{"formula": "[Ir(NH₂OH)(H₂O)₅]3+ cation in aqueous media", "case": "octahedral, singlet, ligand bound by 1 amine N, protonated at O on N; ligand, in any protonation state: hydroxylamine", "xc": "B3LYP-D4/C-PCM with 12 explicit outer waters", "mean Ir–N_amine distance [angstrom]": 2.052, "mean Ir–O(H2O) bond length [angstrom]": 2.074, "count of donated hydrogen bonds to outer-sphere water": 12, "number of hydrogen bonds donated to the solute by outer-shell water molecules": 3}